Simulation summary

Compound  Symmetry  Theory  Mean longitudinal optical phonon energy [meV]
trigonal Sr3Te2Se  P-3m1  r²SCAN+rVV10 and r²SCAN  22
orthorhombic dithorium oxide phosphate  Cmce  DFT-r2SCAN  65
BaEr2Se4  Pnma  r²SCAN+rVV10 and r²SCAN  25
monoclinic La3BiO3  C2/m  DFT-r2SCAN  38